compound & symmetry & case & functional & ¹³C Fermi contact term a [MHz] & anisotropic ¹³C HFC A$_{aniso}$ (A∥ = A$_{iso}$ + 2A_aniso) [MHz] & Voronoi atomic spin population ρ [electrons] \\
\hline
4H-SiC & P63mc & Ga on Si's site next to Sc on Si's site, 4H polytype, charge -1, spin 1/2, on the hexagonal site of Si and the quasi-cubic site of Si, about Cs symmetry, nucleus: C with 4 Si at 1.87 to 1.90 Å, 2.82 Å from the atom with the most spin, mean of 2 alike & PBEsol on HSE06 geometries & 8.09 & 5.85 & 0.053 \\